Hf6PtC4 (Cmcm)
functional: hybrid DFT (HSE06)
calculated Eg: 0.00 eV

tetragonal CaCrO4 (I41/amd)
functional: r2SCAN+U
static k value: 8.0